Computed values

GGA-PBEsol run on Ag3Sc2Mg2 [R-3m, #166] (remark: without LO-TO splitting) finished: top zone-centre optical mode = 273 1/cm
PET-OMAD-S (machine-learned potential) run on ZnAg2GeS4 [Pmn2_1, #31] (remark: without LO-TO splitting) finished: top zone-centre optical mode = 381 1/cm
EAM (force field) run on Al4Ni5Zr [P4/mmm, #123] (remark: without LO-TO splitting) finished: top zone-centre optical mode = 285 1/cm
GGA-PBEsol run on Ga3In2P2Sb3 [Cm, #8] (remark: without LO-TO splitting) finished: top zone-centre optical mode = 341 1/cm
SevenNet-0 (machine-learned potential) run on SnAlMn4C2 [P-6m2, #187] (remark: not the ground state; without LO-TO splitting) finished: top zone-centre optical mode = 511 1/cm
MACE-MPA-0 (machine-learned potential) run on V4Ni2P3 [Amm2] (remark: without LO-TO splitting) finished: top zone-centre optical mode = 375 1/cm
MACE-MPA-0 (machine-learned potential) run on MgAg2Cu [Fm-3m] (remark: without LO-TO splitting) finished: top zone-centre optical mode = 230 1/cm
GGA-PBEsol run on CoZr2Sc [Pnma, #62] (remark: without LO-TO splitting) finished: top zone-centre optical mode = 232 1/cm
PET-OMat-S (machine-learned potential) run on Ni7Pt3 [Pmm2, #25] (remark: without LO-TO splitting) finished: top zone-centre optical mode = 259 1/cm
GGA-PBEsol run on Co2Mo [P6_3/mmc, #194] (remark: without LO-TO splitting) finished: top zone-centre optical mode = 422 1/cm
GGA-PBEsol run on Cu6NiSc2 [C2/m, #12] (remark: without LO-TO splitting) finished: top zone-centre optical mode = 297 1/cm
GGA-PBEsol run on AgLa2Sr [P4mm, #99] (remark: without LO-TO splitting) finished: top zone-centre optical mode = 106 1/cm
GGA-PBEsol run on Al5Co2Hf [I4/mmm, #139] (remark: without LO-TO splitting) finished: top zone-centre optical mode = 386 1/cm
MACE-MPA-0 (machine-learned potential) run on VNbO4 [P2/c] (remark: without LO-TO splitting) finished: top zone-centre optical mode = 769 1/cm
PET-OMat-S (machine-learned potential) run on Ga4CoIrSc2 [Amm2, #38] (remark: without LO-TO splitting) finished: top zone-centre optical mode = 237 1/cm
SevenNet-l3i5 (machine-learned potential) run on Ag4Pd2Ba [I4/mmm, #139] (remark: without LO-TO splitting) finished: top zone-centre optical mode = 172 1/cm